1. NaSrRhF₆ [P312, No. 149]: DFT (PBEsol) volume 15.0 Å³ per atom
2. Ti₂VAu [P4/mmm, No. 123]: r2SCAN meta-GGA volume 15.8 Å³ per atom
3. LaGeTe3 [P-31m]: MACE-MPA-0+D3(BJ) (machine-learned potential) single-crystal elastic constant C44 13.14 GPa, VRH Poisson's ratio 0.314
4. Cs₂Ba₂AsSb [P4mm, No. 99]: r2SCAN meta-GGA (remark: doubtful) hole effective mass mh* harmonically averaged over directions 1.591 m_e